Computed values

r2SCAN, from the Fermi surface predicts that AuGaZn (F-43m) has an average plasma frequency of 8.75 eV.

r2SCAN, from the Fermi surface predicts that AgY3 (Pnma) has an average plasma frequency of 1.22 eV.

r2SCAN, from the Fermi surface predicts that As2Zr (Pnma) has an average plasma frequency of 1.76 eV.

r2SCAN+rVV10, from the Fermi surface predicts that B2Nb3 (P4/mbm) has an average plasma frequency of 4.66 eV.

r2SCAN+rVV10, from the Fermi surface gives GeHf2 (I4/mcm) an average plasma frequency of 3.80 eV.

r2SCAN, from the Fermi surface gives GeIn4S3 (I4/mmm) an average plasma frequency of 4.91 eV.

r2SCAN+rVV10, from the Fermi surface gives Ba2Bi4Cd3 (Cmce) an average plasma frequency of 2.85 eV.

r2SCAN, from the Fermi surface predicts that SbSc2Y (Cmcm) has an average plasma frequency of 1.04 eV.

r2SCAN, from the Fermi surface gives Hf4S (P2/c) an average plasma frequency of 2.58 eV.

r2SCAN, from the Fermi surface gives A15 IrMo3 an average plasma frequency of 4.32 eV.

r2SCAN, from the Fermi surface gives GaNb12Sn3 (Pmmm) an average plasma frequency of 3.04 eV.

r2SCAN+rVV10, from the Fermi surface predicts that MgPd2Si (Cmcm) has an average plasma frequency of 4.83 eV.

r2SCAN+rVV10, from the Fermi surface predicts that InSn2S4 (Cmmm) has an average plasma frequency of 3.85 eV.

r2SCAN, from the Fermi surface predicts that BIrNi (P2_1/m) has an average plasma frequency of 5.60 eV.

r2SCAN, from the Fermi surface gives InNi2Zr2 (P4/mbm) an average plasma frequency of 3.47 eV.

r2SCAN, from the Fermi surface gives Ag3Al (Fm-3m) an average plasma frequency of 8.92 eV.